Simulation summary

With HSE06, we obtain for B on N's site next to N on B's site in h-BN in P63/mmc (at the measured lattice, charge -1, spin 1/2, about C1 symmetry, nucleus: B with 2 N at 1.38 to 1.47 Å and 1 B at 1.60 Å, 1.6 Å from the atom with the most spin) (remark: this charge is never the stable one; in a test radical the isotropic part was over 25% off the all-electron value) a ¹¹B isotropic HFCC of -5.18 MHz and a ¹¹B anisotropic hyperfine constant b (A∥ = a + 2b) of 16.5 MHz.